First-principles data

Crystal & Symmetry & System & Theory & HSE06-D4 adsorption energy of CO [eV] \\
\hline
MnPd5S & P4/mmm & (001) surface & the study of adsorption in HSE06+D4 (starting from r2SCAN+rVV10's structures) & -1.70 \\
BaLa2ZnO5 & I4/mcm & (112) surface & the study of adsorption in HSE06+D4 (starting from r2SCAN's structures) & -1.10 \\